{"formula": "stannite Cu2ZnSiS4", "sg": "I-42m, No. 121", "xc": "vdW-DF2", "computed Eg (direct) [eV]": 0.728, "observed": "Cu2ZnSiS4 (wurtz-stannite, Pmn21): smallest direct gap = 3.32 eV (300 K)"}